Calculated properties

| Formula | Symmetry | Functional | Bulk modulus [GPa] |
|---|---|---|---|
| Ca2ScSe3 | Immm, no. 71 | HSE06 | 61 |
| Zn4SeS3Br4 | P1, no. 1 | PBEsol | 18 |